With r²SCAN+rVV10, we obtain for B2H6 adsorbed on bare Ru(0001) (coverage 0.99 per nm², reacted: split into B2H5 (on Ru) and H (on Ru), 2 B-H bonds opened) a shortest bond from adsorbate B to surface Ru of 2.15 Å and a shortest bond from adsorbate H to surface Ru of 1.73 Å.